## ScMg2Sb [P4/mmm]
r2SCAN results
states at Fermi level with spin-orbit coupling: 0.52 per eV per atom

## Hf2PdAu6 [C2/m]
r2SCAN results
states at Fermi level with spin-orbit coupling: 0.36 per eV per atom